* reaction Ru(tmm)(CO)3* → Ru(CO)3* + tmm* on Al-terminated RuAl(100) precovered with 14.9 Al per nm², 1.61 nm² cell, tmm: trimethylenemethane: optB88-vdW//rev-vdW-DF2 (remark: the same calculation in rev-vdW-DF2 missed its lab check on clean surfaces' barriers; the surface itself rearranges; an adsorbed state may be short-lived; the barrier may be far too high, as the path may not begin at the reactant's lowest pose; the layer is metastable; the path may rise further; only an estimate, as no saddle converged) reaction barrier measured from the adsorbed reactant 0.74 eV
* reaction Ir(hfac)(CO)2* → Ir(CO)2* + hfac* on Ir(111) precovered with 1.2 hfac per nm², 1.61 nm² cell, hfac: hexafluoroacetylacetonate: optB88-vdW//rev-vdW-DF2 (remark: the same calculation in rev-vdW-DF2 missed its lab check on clean surfaces' barriers; the barrier may be too high, as the path starts above the reactants' lowest state; DFT didn't follow the whole path) reaction barrier measured from the adsorbed reactant 1.43 eV, TS energy vs. gas-phase reactant -1.61 eV
* the reaction CH3CH(CH3)OH* → CH3CH(CH3)O* + H* on Mo(110) precovered with 1.1 PhMe per nm², 1.75 nm² cell: rev-vdW-DF2 (remark: this method missed its lab check on clean surfaces' barriers) reaction barrier measured from the adsorbed reactant 0.24 eV
* H-transfer step from adsorbed CHC(O)CHC(O)O to the Rh(100) surface, CHC(O)CHC(O)O* → CC(O)CHC(O)O* + H*: optB88-vdW//rev-vdW-DF2 (remark: the same calculation in rev-vdW-DF2 missed its lab check) reaction barrier measured from the adsorbed reactant 0.74 eV
* Hf(NH2)F2* dissociation to Hf(NH2)F* + F* on the HfN(100) surface exposing both Hf and N: rev-vdW-DF2 (remark: this method missed its lab check) reaction barrier measured from the adsorbed reactant 0.89 eV
* the reaction Ni(CH2CHCH2)(Cp)* → Ni(CH2CHCH)(Cp)* + H* on Si-terminated NiSi2(111) precovered with 5.2 CH2CHCH2 per nm², 1.15 nm² cell: optB88-vdW//rev-vdW-DF2 (remark: the same calculation in rev-vdW-DF2 missed its lab check on clean surfaces' barriers; the surface itself rearranges; the layer rearranges into a lower form than its reference; the layer has a lower arrangement that the search missed; counts from the reactant's rearranged layer; the top may be too high, as its layer is in a higher form than the reactant's; the search may have missed a lower arrangement of the layer) reaction barrier measured from the adsorbed reactant 2.03 eV
* the reaction Ni(CH3C(O)CHC(CH2)O)* → Ni* + CH3C(O)CHC(CH2)O* on Al-terminated Ni2Al3(10-11): r²SCAN+rVV10//rev-vdW-DF2 (remark: the same calculation in rev-vdW-DF2 missed its lab check; the saddle is mainly another motion than the bond's breaking) reaction barrier measured from the adsorbed reactant 1.02 eV
* CH3CH2I(a) → CH3CHI(a) + H(a) on Ru(0001) precovered with 1.3 hexafluoroacetylacetonato ligands/nm², 1.59 nm² cell, hfac: hexafluoroacetylacetonate: rev-vdW-DF2 (remark: this method missed its lab check on clean surfaces' barriers; only an estimate, as no saddle converged; further bonds break past the saddle) reaction barrier measured from the adsorbed reactant 0.63 eV, reverse activation barrier from the separately adsorbed products 0.86 eV
* reaction Cu(hfac)2* → Cu(CF3C(O)CC(CF3)O)(hfac)* + H* on Al/Cu-terminated θ-CuAl2(101), hfac: hexafluoroacetylacetonate: rev-vdW-DF2 (remark: this method missed its lab check; a bond is so stretched that an adsorbate may be little more than its pieces; the surface itself rearranges; the barrier may be far too high, as the path may not begin at the reactant's lowest pose; it probably has a faster way to split) reaction barrier measured from the adsorbed reactant 1.50 eV
* reaction Hf(CH3O)(MeCp)2(CH2)* → Hf(CH3O)(MeCp)2* + CH2* on Si-terminated HfSi(210) (axes b < c < a): RPBE//rev-vdW-DF2 reaction barrier measured from the adsorbed reactant 1.10 eV
* MoI4* dissociation into MoI3* and I* on Si-terminated Mo3Si(110) with 14.8 preadsorbed H atoms per nm², 1.35 nm² cell: RPBE//rev-vdW-DF2 (remark: the layer rearranges into a higher form than its reference, and a lower one may exist; an adsorbed state may be short-lived) reaction barrier measured from the adsorbed reactant 0.56 eV
* SiH3-elimination step cyclo[CH(SiH3)CHCHCHCH]* → (Cp)* + SiH3* on a Ni/Si-terminated NiSi(010) slab (cell axes ordered b < a < c): optB88-vdW//rev-vdW-DF2 (remark: the same calculation in rev-vdW-DF2 missed its lab check) reaction barrier measured from the adsorbed reactant 1.32 eV, TS energy vs. gas-phase reactant -1.14 eV
* dissociation of adsorbed N(CH3)2 into adsorbed CH3NCH2 and H on Mo/Si-terminated tetragonal MoSi2(110): optB88-vdW//rev-vdW-DF2 (remark: the same calculation in rev-vdW-DF2 missed its lab check) reaction barrier measured from the adsorbed reactant 0.94 eV
* reaction AlFI* → AlI* + F* on Al-terminated D023-ZrAl3(110): rev-vdW-DF2 (remark: this method missed its lab check) reaction barrier measured from the adsorbed reactant 0.50 eV
* SiICH2CHCH2(ads) → CH2CHCH2(ads) + SiI(ads) on mixed-terminated (Co/Si) CoSi2(110): rev-vdW-DF2 (remark: this method missed its lab check; the surface itself rearranges) reaction barrier measured from the adsorbed reactant 0.95 eV
* reaction Sc(MeCp)3* → Sc(MeCp)2* + (MeCp)* on Al/Sc-terminated Al3Sc(111) precovered with 3.4 C2H5 per nm², 2.03 nm² cell: RPBE//rev-vdW-DF2 (remark: the surface itself rearranges; the layer rearranges into a higher form than its reference, and a lower one may exist; the barrier may be too high, as the path starts above the reactants' lowest state; only an estimate, as no saddle converged; the reactant is unbound in this method, so this means little) reaction barrier measured from the adsorbed reactant 1.99 eV
* the reaction Al(C2H5)(dmap)* → Al(C2H5)* + dmap* on Al/Cu-terminated η2-CuAl(001) (axes b < c < a), dmap: 1-dimethylamino-2-propoxide: r²SCAN+rVV10//rev-vdW-DF2 (remark: the same calculation in rev-vdW-DF2 missed its lab check; DFT didn't follow the whole path) reaction barrier measured from the adsorbed reactant 1.08 eV